According to RPBE on rescaled r2SCAN geometries, I_{i} in iridium dioxide (IrO2) (P4_2/mnm, #136) (in equilibrium with HI and H2 at 1 bar each, compound phases excluded) (remark: not checked against measurements; the small cell strains the interstitial, raising its energy) has a base-10 logarithm of the solid solubility of iodine at 100 °C in atoms per matrix atom of -121.6, a base-10 logarithm of the solid solubility of iodine at 400 °C in atoms per matrix atom of -70.0 and a base-10 logarithm of the solid solubility of iodine at 800 °C in atoms per matrix atom of -46.0.
At the r2SCAN+rVV10 on rescaled r2SCAN geometries level, I_{i} in hafnium mononitride (HfN) (Fm-3m, #225) (I pushes one N aside and takes its lattice position, I2 atmosphere at 1 bar, barring compound formation) (remark: not checked against measurements; the lowest interstitial has a host atom off its site, which may take a high barrier to reach; the small cell strains the interstitial, raising its energy) shows a base-10 logarithm of the solid solubility of iodine at 100 °C in atoms per matrix atom of -195.7, a base-10 logarithm of the solid solubility of iodine at 400 °C in atoms per matrix atom of -110.4 and a base-10 logarithm of the solid solubility of iodine at 800 °C in atoms per matrix atom of -70.8.